hafnium zirconium nitride Hf4ZrN4 [I4/m, No. 87], W dopant on a Hf site (W_Hf), site fraction 1/16 | PET-MAD-S 1.6 (machine-learned potential) | substitution energy E_sub: 3.1 eV
chromium nitride CrN [I4/mmm, No. 139], Co dopant on a Cr site (Co_Cr), site fraction 1/16 | DFT (PBEsol) | density of states N(E) averaged over approximately E_F ± 0.4 eV: 0.786 states/eV per atom | spin polarization near the Fermi level: 9.13 % | total spin moment per cell: 1.291 Bohr magnetons | largest single-site spin moment (m_max): 2.015 Bohr magnetons
hafnium titanium molybdenum nitride Hf2TiMo3N6 [P1, No. 1], neutral Hf vacancy (V_Hf) (site 1 of 2), 36-site supercell, all Δμ = 0 relative to the elemental phases | HSE06 hybrid DFT (remark: doubtful: it includes the strain energy of another functional's geometry) | formation enthalpy: 4.5 eV
CsSrTeF [P4/nmm, No. 129] | DFT (PBEsol) | average electron effective mass: 1.47 m_e
In5Ga3P4As4 [Cm], neutral Ga vacancy (site 3 of 3), 32-atom cell | r2SCAN meta-GGA (remark: doubtful: the moment doesn't fit the electron count, so bands are partly filled on this k-mesh) | total spin moment per cell: 1.116 Bohr magnetons | largest single-site spin moment (m_max): 0.203 Bohr magnetons
zirconium lead oxide ZrPbO4 [I41md, No. 109], (1 1 0) face, t_film = 7.4 Å | HSE06 hybrid DFT | nearest-neighbor distance averaged over all atoms: 2.029 Å | separation of the film's two opposite outermost atomic planes: 6.980 Å | closest atom–atom distance: 1.973 Å
InPS [P21/m] | r2SCAN meta-GGA | density of states N(E) averaged over approximately E_F ± 0.4 eV: 0.123 states/eV per atom
BaRh2F12 [P-1], sheet, 1 layer | r²SCAN+D3(BJ) | electron affinity χ: 8.6 eV
SnSi6C(0 1 0) surface [Cm, No. 8], t_film = 7.3 Å | TPSS | ionization energy: 4.5 eV
Zr2NiP2 [P63/mmc] | HSE06 hybrid DFT | computed band gap E_g: 0.0 eV
AuCuSi [F-43m] | SevenNet-0 (machine-learned potential) | ΔE_f: -0.1 eV atom⁻¹
strontium chromium fluoride SrCrF4 [I4/mcm, No. 140], S dopant on a F site (S_F), site fraction 1/16 | HSE06 hybrid DFT | computed widest band gap in the vicinity of the Fermi level: 3.137 eV | computed gap between the highest occupied and lowest unoccupied levels: 3.137 eV | total spin moment per cell: 15 Bohr magnetons | largest single-site spin moment (m_max): 3.276 Bohr magnetons
potassium cadmium tin sulfide K2CdSnS4 [C2, No. 5], (1 0 0) face, t_film = 10.6 Å | HSE06 hybrid DFT | ionization energy: 6.3 eV
Rb2SiH5F(1 0 0) surface [I4mm, No. 107], t_film = 8.6 Å | HSEsol | computed band gap E_g: 3.5 eV
potassium indium gold iodide KInAu2I4 [I222, No. 23] | DFT (PBEsol) | cell volume per atom: 36 Å³/atom
intermetallic Ca2ZnGa6(1 1 0) surface [C2/m, No. 12], t_film = 15.1 Å | WC (remark: doubtful: it includes the strain energy of another functional's geometry) | surface energy: 1.0 J/m2
AgGaSe2O8 [C2/m], S substituting for Se, 1 in 8 | r2SCAN meta-GGA | lattice parameter a: 8.114 Å | length of lattice vector b: 5.370 Å | lattice constant c: 7.272 Å | average distance from the impurity site to the 4 nearest atoms: 1.484 Å | change in average atomic volume: -0.857 %
Pt9Ge5As [Cmcm, No. 63], dopants far apart | BEEF-vdW | density of states N(E) averaged over approximately E_F ± 0.4 eV: 0.386 states/eV per atom
14H-PbI2, two-dimensional (2D) nanosheet, thickness of 2 layers | HSE06 hybrid DFT | electron affinity χ: 3.6 eV
ilmenite-type NaMnCl3, neutral Na vacancy (V_Na), 30-site supercell, all Δμ = 0 relative to the elemental phases | r²SCAN+rVV10 | formation enthalpy: 4.0 eV
K3CrO8 [I-42m, #121], Rb substitutional on K (12-fold site), sublattice concentration 1/6 | HSE06 hybrid DFT | substitution energy E_sub: 0.1 eV
intermetallic Pd3Ag8 [C2/m, No. 12] | DFT (PBEsol) | density of states N(E) averaged over approximately E_F ± 0.4 eV: 0.267 states/eV per atom
As2Se3 [C2/m], Re substituting for As (6-fold site), 1 in 12 | r²SCAN+rVV10 | substitution energy E_sub: 0.6 eV
Hf4MoPd [P4/mmm], (101) surface, 9.4 Å film | HSE06 hybrid DFT (remark: doubtful: it includes the strain energy of another functional's geometry) | surface energy: 2.1 J/m2